DFT results

Compound, Case, Method, Remark, Magnetic moment within the Cu's atomic spheres (at 108.06 fs) [μB], Magnetic moment within the Cu's atomic spheres (at 135.06 fs) [μB], Magnetic moment within the Cu's atomic spheres (at 162.06 fs) [μB]
initially clean Cu(111) with 9.1 O atoms added per nm², "recoil ejection of Cu from the surface, surface-normal outward recoil, Er = 7.825 eV, Cu with 6 Cu-Cu / 2 Cu-O bonds to the surface, 0.75 Å below the topmost atom, lateral cell 0.66 nm², 0 K, one trajectory", r²SCAN molecular dynamics, "may be off, as the trajectory didn't conserve energy well", 0.20, 0.28, 0.39